4H-SiC in P63mc, interstitial Fe, net spin 2 μB at charge +2 and 3 μB at charge +1, in a metastable form at charge +2 by DD-r²SCAN + one-dimensional multiphonon theory with HSE06 coupling (remark: a lower electronic state was found; such values missed their lab check badly, and real capture can be far faster) → direct NMP hole capture cross section, 300 K, charge state +1 7e-18 cm²
monoclinic HfO2 in P21/c, Re on Hf's site, net spin 0 μB at charge +3 and 1 μB at charge +2 by DD-r²SCAN + one-dimensional multiphonon theory with HSE06 coupling (remark: the host also self-traps holes; the repulsion is overstated; such values missed their lab check badly, and real capture can be far faster) → direct NMP hole capture cross section, 300 K, charge state +2 3.8e-24 cm²
wurtzite gallium(III) nitride in P63mc, Si substituting for Ga complexed with a vacant N site, N↑ − N↓ equivalent to 0 μB at q = +2 and 1 μB at q = +1 by r²SCAN + one-dimensional multiphonon theory with HSE06 coupling (remark: the pair isn't bound at some charges; other routes probably dominate; such values missed their lab check badly, and real capture can be far faster) → direct NMP hole capture cross section, 300 K, charge state +1 3.1e-22 cm²
β-Si3N4 in P63/m, Ge on Si's site next to a vacancy of N, on the N site with 3 Si neighbours at a mean 1.74 Å, net spin 0 μB at charge -1 and 1 μB at charge -2, in a metastable form at charge -1 by HISS + one-dimensional multiphonon theory with HSE06 coupling (remark: from an extrapolated curve; such values missed their lab check badly, and real capture can be far faster) → electron trapping cross-section at 300 K, direct multiphonon mechanism, trap charge -1 before capture 7.7e-19 cm²
InGaZnO4 in P2/m, Re on Ga's site, with its cations ordered, net spin 2 μB at charge +2 and 3 μB at charge +1 by HISS + one-dimensional multiphonon theory with HSE06 coupling (remark: from an extrapolated curve; other routes probably dominate; such values missed their lab check badly, and real capture can be far faster) → electron trapping cross-section at 300 K, direct multiphonon mechanism, trap charge +2 before capture 3.4e-14 cm²
c-silicon, As substitutional complexed with interstitial C, N↑ − N↓ equivalent to 1 μB at q = 0 and 0 μB at q = -1 by r²SCAN + one-dimensional multiphonon theory with HSE06 coupling (remark: it has rearranged away from the named sites; from an extrapolated curve; other routes probably dominate; such values missed their lab check badly, and real capture can be far faster) → direct NMP hole capture cross section, 300 K, charge state -1 1.2e-20 cm²
sapphire (aluminium oxide), interstitial Ir, N↑ − N↓ equivalent to 0 μB at q = -1 and 1 μB at q = -2 by HSE06 + one-dimensional multiphonon theory (remark: the same atoms are lower as another defect; one vibration describes it poorly; such values missed their lab check badly, and real capture can be far faster) → electron trapping cross-section at 300 K, direct multiphonon mechanism, trap charge -1 before capture 6.1e-24 cm², electron trapping cross-section at 450 K, direct multiphonon mechanism, trap charge -1 before capture 4.8e-21 cm², electron trapping coefficient at 300 K via direct multiphonon emission, trap charge state -1 prior to capture 1.1e-16 cm³/s
monoclinic gallia, Te substituting for O, O site type: 3 × Ga at mean 1.91 Å, spin polarization 1 μB at q = +3 and 0 μB at q = +2 by HSE06 + one-dimensional multiphonon theory (remark: one charge is never the lowest (negative U); other routes probably dominate; such values missed their lab check badly, and real capture can be far faster) → electron trapping cross-section at 300 K, direct multiphonon mechanism, trap charge +3 before capture 3.6e-23 cm², electron trapping cross-section at 150 K, direct multiphonon mechanism, trap charge +3 before capture 3.6e-24 cm², electron trapping cross-section at 450 K, direct multiphonon mechanism, trap charge +3 before capture 3.1e-22 cm², electron trapping coefficient at 300 K via direct multiphonon emission, trap charge state +3 prior to capture 8.1e-16 cm³/s, apparent activation energy for thermally activated electron capture, from σn(T) near 300 K, capture at charge +3 0.12 eV